First-principles data

| compound | space group | method | compression modulus [GPa] |
|---|---|---|---|
| orthorhombic Al₄Rb₅Si₄ | No. 65 | PBEsol | 7 |
| tetragonal Bi₂Cu₂O₄Pb₂SeTe | No. 99 | r2SCAN+rVV10 | 52 |
| rhombohedral B₆O₁₂Po | No. 148 | r2SCAN+rVV10 | 63 |
| hexagonal N₁₇Ti₁₆ | No. 187 | r2SCAN | 292 |